We ran RPBE on Ag-segregated Ru(0001)/TaN(0001) coincidence interface, with TaN in the WC prototype and Ta-terminated (Γ = 1/1.01 atoms/nm², 16:13 interface supercell, twisted by 13.9°, TaN lattice strained 2.2% and 2.2%) (remark: the same calculation in r2SCAN missed its lab check; an idealized interface, with no sites tried inside the TaN; the conductor would break within itself first) and found that its Rice-Wang strengthening energy per solute atom (positive = strengthening, negative = embrittling), solute remaining on the TaN surface is -2.03 eV. We ran r²SCAN on S at the Σ13 (31-40)[0001] STGB in hcp Ru (A = 0.83 nm² per solute) (remark: only its sign was checked against measurements; the host has moments that may be an artifact) and found that its free-surface minus interface segregation energy per solute atom (Rice-Wang, negative = embrittling), with the most stable site on either fracture surface is -2.87 eV and its ΔW_sep (solute at its lowest-energy fracture-surface site) is -0.55 J/m^2. We ran r²SCAN on Be solute at the Σ5(310)[001] STGB in bcc Mo (A = 0.78 nm² per solute) (remark: only its sign was checked against measurements) and found that its free-surface minus interface segregation energy per solute atom (Rice-Wang, negative = embrittling), with the most stable site on either fracture surface is -0.33 eV and its ΔW_sep (solute at its lowest-energy fracture-surface site) is -0.07 J/m^2. When Ti at the Σ13 (510)[001] symmetric tilt grain boundary in fcc Al (one solute atom per 1.22 nm²) is calculated with RPBE (remark: only its sign in r2SCAN was checked against measurements; may depend on the cell's size), the free-surface minus interface segregation energy per solute atom (Rice-Wang, negative = embrittling), with the solute at its as-cleaved surface site is 1.12 eV. When F at the Cu(001)/TiN(001) coincidence interface (Γ = 1/0.83 atoms/nm², 13:9 interface supercell, twisted by 33.7°, TiN lattice strained 1.5% and 1.5%) is calculated with RPBE (remark: the same calculation in r2SCAN missed its lab check; an idealized interface, with no sites tried inside the TiN), the Rice-Wang strengthening energy per solute atom (positive = strengthening, negative = embrittling), solute remaining on the TiN surface is -1.68 eV. When Nb solute atom at the [001] symmetric tilt Σ5 (310) grain boundary in face-centred cubic Cu (A = 0.81 nm² per solute) is calculated with r²SCAN (remark: only its sign was checked against measurements), the free-surface minus interface segregation energy per solute atom (Rice-Wang, negative = embrittling), with the solute at its as-cleaved surface site is 1.59 eV and the ΔW_sep per unit area, no solute redistribution after cleavage is 0.32 J/m^2. When interstitial O at the metastable form of the coincidence interface of IrAl(110) with O-terminated α-quartz SiO2(0001) (one solute atom per 1.27 nm², matched at 10:6 surface cells, rotated by 0°, SiO2 strained by 1.4% and -0.6%) is calculated with RPBE (remark: the same calculation in r2SCAN missed its lab check; an idealized interface, with no sites tried inside the SiO2; the partner has distorted; the clean interface may be only metastable; the conductor would break within itself first; the fracture surfaces are metastable; the bare oxygen-rich face may have a lower form), the Rice-Wang strengthening energy per solute atom (positive = strengthening, negative = embrittling), solute remaining on the IrAl surface is -2.42 eV. We ran RPBE on Ta replacing Si at the (114)[1-10] STGB in C11b WSi2 (A = 0.82 nm² per solute) (remark: not checked against measurements; the fracture surfaces are metastable) and found that its free-surface minus interface segregation energy per solute atom (Rice-Wang, negative = embrittling), with the most stable site on either fracture surface is -0.17 eV. We ran r²SCAN on copper segregated at the Ir(111)∥TiN(001) coincidence interface (Γ = 1/1.02 atoms/nm², 16:11 interface supercell, twisted by 4.3°, TiN lattice strained 3.6% and 0.3%) (remark: this method missed its lab check; an idealized interface, with no sites tried inside the TiN; may not be fully relaxed) and found that its Rice-Wang strengthening energy per solute atom (positive = strengthening, negative = embrittling), solute remaining on the TiN surface is 2.05 eV and its ΔW_sep/A, solute on the TiN fracture surface is 0.32 J/m^2. We ran PBEsol on Ta substituting for Co at the coincidence interface of Si-terminated CoSi2(111) with Ta-terminated WC-type TaN(0001) (Γ = 1/0.86 atoms/nm², 7:12 interface supercell, twisted by 10.9°, TaN lattice strained -2.2% and -2.2%) (remark: the same calculation in r2SCAN missed its lab check; an idealized interface, with no sites tried inside the TaN; the conductor would break within itself first) and found that its Rice-Wang strengthening energy per solute atom (positive = strengthening, negative = embrittling), solute remaining on the TaN surface is 2.63 eV. We ran r²SCAN on interstitial F at the metastable form of the coincidence interface of Si-terminated NiSi2(111) with N-terminated TiN(111) (Γ = 1/0.88 atoms/nm², 7:12 interface supercell, twisted by 10.9°, TiN lattice strained -2.8% and -2.8%) (remark: this method missed its lab check; an idealized interface, with no sites tried inside the TiN; the clean interface may be only metastable; the fracture surfaces are metastable; the conductor would break within itself first) and found that its Rice-Wang strengthening energy per solute atom (positive = strengthening, negative = embrittling), solute remaining on the TiN surface is -1.75 eV and its ΔW_sep/A, solute on the TiN fracture surface is -0.32 J/m^2. When interstitial N at the coincidence interface of B20 CoSi(001) with two sheets of graphene (a single solute atom per 0.77 nm², 4:15 in-plane cell ratio, misoriented by 15°, graphene strained 0.8%/-3%) is calculated with r²SCAN+rVV10 (remark: the same calculation in r2SCAN missed its lab check; an idealized interface, with no sites tried inside the graphene; r2SCAN probably overstates its magnetism; may not be fully relaxed; the host has moments that may be an artifact; the interface was relaxed in a higher electronic state), the strengthening/embrittling energy per solute atom in the Rice-Wang model (solute on the cleaved graphene face, embrittling when negative) is 4.63 eV and the per-area change in the work of separation for a solute on the graphene fracture surface is 0.97 J/m^2. When S at the coincidence interface of Mo(110) with Ti(0001) (one solute atom per 1.05 nm², matched at 15:14 surface cells, rotated by 0.4°, Ti strained by 1.4% and -0.6%) is calculated with RPBE (remark: the same calculation in r2SCAN missed its lab check; an idealized interface, with no sites tried inside the Ti; the partner has distorted; a lower, rearranged form isn't counted; the host has moments that may be an artifact), the solute-induced change in the work of separation per solute atom in the Rice-Wang model, solute on the Mo side after fracture (negative = embrittling) is -1.09 eV. When Al substituting for Ti at the coincidence interface of C54 TiSi2(001) with Si-terminated 3C-SiC(111) (one solute atom per 0.59 nm², matched at 3:7 surface cells, rotated by 10.7°, SiC strained by 1.6% and 1%, with a the shortest axis and c the longest) is calculated with PBEsol (remark: the same calculation in r2SCAN missed its lab check; an idealized interface, with no sites tried inside the SiC; includes a transfer of charge that parted faces wouldn't have), the Rice-Wang strengthening energy per solute atom (positive = strengthening, negative = embrittling), solute remaining on the SiC surface is -1.35 eV. We ran RPBE on interstitial B at the coincidence interface of tetragonal MoSi2(110) with N-terminated wurtzite AlN(000-1) (one solute atom per 0.71 nm², matched at 4:9 surface cells, rotated by 0.1°, AlN strained by -2.8% and -3.1%) (remark: the same calculation in r2SCAN missed its lab check; an idealized interface, with no sites tried inside the AlN; the fracture surfaces are metastable; the conductor would break within itself first) and found that its Rice-Wang strengthening energy per solute atom (positive = strengthening, negative = embrittling), solute remaining on the MoSi2 surface is -0.46 eV. We ran PBEsol on phosphorus at the coincidence-lattice interface of molybdenum (110) with the (0001) face of β-phase Si3N4 (Γ = 1/1.05 atoms/nm², 15:2 interface supercell, twisted by 19.5°, Si3N4 lattice strained 3.6% and 1.5%) (remark: the same calculation in r2SCAN missed its lab check; an idealized interface, with no sites tried inside the Si3N4; the fracture surfaces are metastable; the parted face has a broken bond, near which the guest sits; includes a transfer of charge that parted faces wouldn't have) and found that its Rice-Wang strengthening energy per solute atom (positive = strengthening, negative = embrittling), solute remaining on the Si3N4 surface is 0.61 eV.